{"compound": "monoclinic HfZrSnO6 (hafnium zirconium tin oxide)", "space_group": "P2_1/c", "method": "r2SCAN+rVV10", "cell volume per atom [Å³/atom]": 11.8}
{"compound": "Nd2TiVO6", "space_group": "I4/m", "method": "r2SCAN meta-GGA", "cell volume per atom [Å³/atom]": 11.8}
{"compound": "monoclinic MgAl2ZrN4 (magnesium aluminum zirconium nitride)", "space_group": "Pc", "method": "r2SCAN meta-GGA", "cell volume per atom [Å³/atom]": 12.1}
{"compound": "orthorhombic LiK2CsGe2Si2", "space_group": "P2_12_12_1", "method": "r2SCAN meta-GGA", "cell volume per atom [Å³/atom]": 31.0}